1. MgAl2P2 (space group P63/mmc): DFT-r2SCAN magnetization M 0.00 μ_B/atom